DFT results

Formula  Symmetry  System  Theory  Remark  Result
Al(CH3CH(CH2)CH3)2(CH3) adsorbed on Al-terminated D023-ZrAl3(110)  -  -  detailed balance with unit sticking on optB88-vdW//rev-vdW-DF2  the same calculation in rev-vdW-DF2 missed its lab check on binding energies; some starts fell apart, so it may be short-lived  log10 k_des(200 °C) in s⁻¹ 4.9; log10 k_des(300 °C) in s⁻¹ 7.4; log10 k_des(400 °C) in s⁻¹ 9.2
zinc-blende BAs  -  B vacancy neighboring substitutional Si on the B site, global-minimum configuration found for each charge state  HSE06  not checked against measurements  ΔE_form at ε_vol = -1.5% (hydrostatic), q = -2, EF at VBM 148 meV; ΔE_form at ε_vol = +1.5% (hydrostatic), q = -2, EF at VBM -153 meV; strain-induced change in formation energy of the defect in charge state -2 with the Fermi level at the valence band maximum, most favourable orientation, (001) biaxial strain of -2% 44 meV; strain-induced change in formation energy of the defect in charge state -2 with the Fermi level at the valence band maximum, most favourable orientation, (001) biaxial strain of +2% -740 meV; change in defect formation energy at -1% strain under uniaxial stress along [110] for charge state -2, most favorable orientation, Fermi level at the VBM -81 meV; change in defect formation energy at +1% strain under uniaxial stress along [110] for charge state -2, most favorable orientation, Fermi level at the VBM -185 meV
the reactant complex of the gas-phase ligand exchange MoO2Br2 + In(CH3)3 → MoO2(CH3)Br + In(CH3)2Br  -  singlet  ωB97X-D3(BJ)  -  r_In–Br (bond formed during the reaction) 4.99 angstrom; Mayer bond order of the new In–Br bond made by the reaction 0.00
monoclinic ZrO2  -  substitutional Ti on the Zr site neighboring substitutional La on the Zr site, charge 0, spin 1/2, about C1 symmetry, nucleus: La with 7 O at 2.24 to 2.50 Å, part of the defect, 4.49 Å from the atom with the most spin  DD-PBE0 on HSE06 geometries  a lower, rearranged state exists; the isotropic part lacks core polarization  A_iso(¹³⁹La) 53.7 MHz; ¹³⁹La dipolar hyperfine term A_dip (A∥ = A_iso + 2A_dip) 14.5 MHz
α-In2Se3-like monolayer Al2Se3  -  in a form with sixfold metals and the middle anion centred (AbCaB), on its own relaxed lattice  PBEsol  not checked against measurements  energy relative to the polar form 59.76 meV per 5-atom cell
In2O3 (amorphous)  -  O atom (bonded to 4 In; 3.54 Å from the defect) at two interstitial H from a split H2 (charge 0; as one H on metal and a hydroxyl; the metals nearest to either H are In at 1.7 Å, In at 2.7 Å, In at 2.8 Å, In at 2.9 Å and In at 3.2 Å)  r²SCAN  such values missed their lab check; a learned potential made the glass; includes a lasting rearrangement of the glass  oxygen-17 quadrupolar coupling C_Q 2.43 MHz; ηQ 0.29
P-doped β-Ga2O3 (C2/m, 8.33% of Ga sites substituted, 3.2×10²¹ cm⁻³)  -  periodic neutral impurity centers of C1h symmetry, 4 O in the first coordination shell, pristine r2SCAN lattice vectors, non-SOC calculation  r²SCAN  not checked against measurements; another form is close in energy, and other methods may prefer it; the conduction band edge is ill-defined  conduction band edge shift ΔEc on doping (lowest split level) -1.549 eV; spectral weight of the lowest level of the split conduction band edge 25 %; dopant-induced shift of the second-lowest CBM sublevel 0.510 eV; spectral weight of the first excited sublevel of the split conduction band minimum (CBM) 68 %
a-HfO2 and a-SiO2 between two TiN(001) electrodes (+1.7 O/nm²)  -  Ti atom (bonded to 5 N at 2.07 to 2.12 Å and 1 O at 2.08 Å; bonded to the added O; 2.2 Å into the electrode from the electrode's outer plane against the amorphous HfO2) at O on N's site (in the electrode's outer plane against the amorphous HfO2) in a stack  r2SCAN ΔSCF  atoms' shifts narrowly missed their lab check; one small model of the interface; the stack has a lower, rebuilt form  Ti 2p binding energy shift with respect to the same atom without the defect 0.09 eV
amorphous InGaO_x (In/Ga = 1/5)  -  O atom (bonded to 3 Ga; 3.14 Å from the defect) at an O vacancy with one H 4.1 Å away (charge +1; as H on metal; the missing O was bonded to 3 Ga; the metals nearest to the vacant site are Ga at 2.2 Å, Ga at 2.6 Å, Ga at 2.9 Å, Ga at 3.1 Å and Ga at 3.1 Å)  LAK on r2SCAN geometries  such values missed their lab check; a learned potential made the glass  oxygen-17 quadrupolar coupling C_Q 4.69 MHz
α-Al2O3  R-3c  substitutional La on the Al site neighboring substitutional La on the Al site, charge +1, spin 1/2, about C1 symmetry, nucleus: O with 4 Al at 1.84 to 1.99 Å, 2.57 Å from the atom with the most spin  HSE06  -  Fermi contact hyperfine coupling a_iso of ¹⁷O -3.24 MHz; ¹⁷O anisotropic HFCC A_aniso (A∥ = A_iso + 2A_aniso) -4.50 MHz; ¹⁷O CQ 2.34 MHz; quadrupolar asymmetry parameter ηQ 0.59; Voronoi spin population of the atom 0.023 electrons; Ns↑ − Ns↓ in the atom's PAW sphere 0.001 electrons
GaN  -  interstitial N neighboring H in an interstitial position, net magnetization 1 μB (q = +1), 0 μB (q = 0)  HISS  such values missed their lab check  ΔE_rel at q = +1, initial geometry q = 0 0.99 eV; Huang–Rhys factor in charge state +1, starting from the geometry of charge state 0 23; 1D effective phonon energy ħΩ, charge +1, +1/0 CCD 40 meV; ΔE_rel at q = 0, initial geometry q = +1 0.86 eV; Huang–Rhys factor in charge state 0, starting from the geometry of charge state +1 19; 1D effective phonon energy ħΩ, charge 0, +1/0 CCD 40 meV
4H-SiC  -  H in an interstitial position neighboring substitutional As on the Si site, k-type Si site, M = 1 μB (q = +1), M = 0 μB (q = 0), metastable structure at q = 0  HSE06  one charge is never the lowest (negative U)  total mass-weighted distortion ΔQ (+1/0) 1.39 amu^½ Å; maximum ionic displacement between the +1 and 0 charge states 0.26 angstrom
α-cristobalite SiO2(101) slab bearing 4.9 single silanols (≡Si-OH) per square nanometer of surface  -  band of the O-H stretch of OH bonded to Ru (one mode per cell) at the reacting site after the step O-Ru(C5H5)(CO)2* + H2O → O-Ru(OH)(CO)2* + CpH (earlier: RuCpEt(CO)2 binds at O-H and loses Et as C2H6), 1.6 nm² surface cell  rev-vdW-DF2  not checked against measurements; the product may have lower forms  IR intensity per cell with the field normal to the surface 26 km/mol
Ir  Fm-3m  (100) cleavage with H occupying interstitial sites on the fracture plane, 13.54 H atoms/nm² (1 per primitive in-plane cell), charge-neutral supercell, cleaved between atomic layers 1.92 Å apart  r2SCAN+rVV10 on r2SCAN geometries  -  segregation energy per H atom from the bulk to the relaxed fracture surface (negative for an embrittler) -1.93 eV; relative change in relaxed cleavage energy compared with the pristine crystal -57.6 %
Au_i in amorphous HfO2  -  q = -1, EF = Eg/2 above the VBM, average of the lowest-energy sites of all cells  DD-PBE0 on r2SCAN geometries  not checked against measurements; a learned potential made the glass; the glass settled further in some cells  formation energy with μ_Au set to the energy of an isolated Au atom 0.20 eV
amorphous HfO2 with 6.7 F per nm²  -  F atom (bonded to B) of intact adsorbed BF3, coverage 0.84 per nm²  r2SCAN on r2SCAN+rVV10 geometries  one small patch, and a learned potential made the glass; the surface is metastable, as it has a lower form  ground-state Bader charge of F -0.83 e; final-state Bader charge of F, including the core-hole charge 0.01 e; number of electrons gained by the adsorbate on core-hole formation from Bader analysis, which overestimates the charge transfer 0.14
rutile (TiO2)  -  substitutional Ru on the Ti site, M_tot = 3 μ_B at q = +1, M_tot = 2 μ_B at q = 0, metastable state at q = +1  r²SCAN  depends on the cell's size; the host also self-traps holes; such energies were too low in their lab check  photon energy of vertical emission on hole capture at charge 0, if radiative 0.39 eV; vertical optical ionization energy, hole to the valence band, initial charge state +1 1.87 eV
gas-phase ligand-exchange reaction RuHF4 + BH3 → RuH2F3 + BH2F  -  -  PBE0-D3(BJ)//ωB97X-D3(BJ) (ωB97X-V for some structures)  not checked against measurements; a lower saddle may exist  enthalpy of TS 2 of 2 at 298 K relative to the separated reactants, quartet surface -34.6 kJ/mol
a-In–Ga–Zn–O with cation ratio In:Ga:Zn = 5:1:6  -  O atom (bonded to 2 In and 2 Zn; 3.69 Å from the defect) at an O vacancy with one H 2.5 Å away (charge -1; as H on metal; the missing O was bonded to 3 In; the metals nearest to the vacant site are In at 1.9 Å, In at 2.2 Å, In at 2.4 Å, In at 2.5 Å and Ga at 3.6 Å)  r²SCAN  such values missed their lab check; a learned potential made the glass; it may ionize in a larger cell; metals trap two of the electrons, and in HSE06 such forms are almost never as stable as charge +1; includes a lasting rearrangement of the glass  oxygen-17 quadrupolar coupling C_Q -2.17 MHz; ηQ 0.23
Re/GaS monolayer with one upper-face S monovacancy (one Re atom, no substrate)  -  -  r2SCAN+rVV10  this method missed its lab check; the top is a crossing of two electronic states; the highest hop lies on one face, not in the crossing  saddle-point energy for passing through, measured from the free-atom limit -0.46 eV; energy change on moving one Re atom from the bulk to the transition state for crossing the sheet 7.50 eV; energy change from an adatom on the pristine sheet to the transition state for crossing the sheet -0.08 eV
uncovered (0001) face of ruthenium  -  surface Ru atom (bonded to H and 9 Ru; level with the adsorbate-free surface's top heavy atom) beside intact adsorbed SiH2(NHtBu)2, adsorbed at an areal density of 0.63/nm²  RPBE ΔSCF on r2SCAN+rVV10 geometries  its lab check passed, but had no case like this; at best metastable, as a reacted form is lower  BE(Ru 3d5/2) relative to the Fermi edge with single-line experimental calibration 279.66 eV; XPS chemical shift of Ru 3d5/2 from the substrate component -0.33 eV
the reaction CH3C(CH2)CH2* → CH3C(CH)CH2* + H* on Al/Cu-terminated θ-CuAl2(101)  -  -  harmonic transition-state theory on RPBE//rev-vdW-DF2  -  log₁₀(k_−1/s⁻¹), reverse step, per site with θ = 1 for each reacting adsorbate, T = 300 °C 4.7
solution-phase reaction [TaO(OH)4(H2O)]⁻ + C2H4O3 ⇌ [Ta(C2H2O3)(OH)4]⁻ + 2 H2O in water  -  ligand, in any protonation state: glycolate  ωB97M-V/SMD//B3LYP-D4 with 12 explicit outer waters  not checked against measurements, and ωB97M-V/SMD's mean absolute error on binding constants is 2.5 log units  log K value for the reaction at 25 °C 9.4; standard free energy of reaction (ΔG°_r, 25 °C) -53.6 kJ/mol
2D SiGeS2 (SnS prototype), top Si+S, bottom Ge+S  -  relaxed from a polar initial structure  PBEsol  not checked against measurements; another form is lower than the polar one  lattice parameter in the armchair direction 4.444 angstrom; lattice period along the zigzag axis 3.441 angstrom; separation of the two outermost atomic planes 2.50 angstrom; metal off-centring along the armchair axis 0.616 angstrom; electrostatic potential offset of the upper vacuum from the lower vacuum -0.635 V